r2SCAN predicts that the (1 0 1) facet of AgNi₂La₂ in P4/mbm, tetragonal (slab thickness = 10.1 Å) has a density of states within about 0.2 eV of the Fermi level of 0.736 states/eV per atom. optB88-vdW gives a neutral Cr vacancy (14-fold site) in V2Cr3 in I4/mmm (25-atom cell) a density of states within about 0.4 eV of the Fermi level of 0.941 states/eV per atom.